| compound | case | method | remark | quadrupole coupling eQVzz/h of ⁹¹Zr [MHz] |
|---|---|---|---|---|
| baddeleyite (ZrO2) | Cl_O-Si_Zr, charge 0, spin 1/2, on the O site with 3 Zr at a mean 2.09 Å, about C1 symmetry, nucleus: Zr with 6 O at 2.11 to 2.30 Å and 1 Cl at 2.54 Å, with the most spin | PBEsol on HSE06 geometries | not checked against measurements; this charge is never the stable one | -22.2 |